Calculated properties

r²SCAN predicts that ZrRu₃Ga₂ (space group P3̄m1, #164) has an imaginary part of the interband dielectric function at 0.5 eV of 52, an imaginary part of the interband dielectric function at 0.75 eV of 28, an imaginary part of the interband dielectric function at 1 eV of 17, an imaginary part of the interband dielectric function at 1.25 eV of 17, an imaginary part of the interband dielectric function at 1.5 eV of 16 and an imaginary part of the interband dielectric function at 2 eV of 17.

r²SCAN gives NiPdAuIn (space group F-43m) an imaginary part of the interband dielectric function at 3 eV of 7.8 and an imaginary part of the interband dielectric function at 5 eV of 7.1.

r²SCAN gives Ba₄Sr₃ (space group P6/mmm, #191) a ρλ along the worst axis of 91.1 ×10⁻¹⁶ Ω m² and a transport spin polarization of 15 %.

r²SCAN gives Lu₃Ru₂Cu (space group P4/mmm, #123) a ρλ along the worst axis of 14.5 ×10⁻¹⁶ Ω m².

r²SCAN gives IrSbS (space group Pbca) a 5d orbital population per Ir atom (occupied states) of 8.0, an occupied Ir 5d band center relative to the valence band maximum of -2.60 eV, a 5s orbital population per Sb atom (occupied states) of 1.6, an occupied Sb 5s band center relative to the valence band maximum of -9.30 eV, a 5p orbital population per Sb atom (occupied states) of 3.0 and an occupied Sb 5p band center relative to the valence band maximum of -3.54 eV.

r²SCAN predicts that LiC₆ (space group P6/mmm, #191) has a ħω_p (intraband, unscreened) of 5.89 eV, a minimum unscreened plasma energy over polarizations of 2.79 eV, an energy of the lowest-lying plasmon of 2.82 eV, a transparency window width above the plasmon energy of 0.15 eV, a negative of the ratio of the real to the imaginary part of the permittivity at 633 nm of 9.6 and a solar-weighted absorptance of an optically thick sample of 32 %. In experiments on it, the plasma energy is 5.5 eV (in the basal plane, optical reflectance).

r²SCAN gives Hf₂FeNi₉ (space group P4/mmm, #123) a saturation magnetization of 0.44 T and a spin polarization of the density of states at the Fermi level of -69 %.

r²SCAN predicts that YMg₂GaGe₂ (space group Pmc2₁, #26) has a 400–700 nm absorption cross section per volume of a sphere in water in the small-particle limit of 11 μm²/μm³ and a 700–1350 nm absorption cross section per volume of a sphere in water in the small-particle limit of 4.7 μm²/μm³.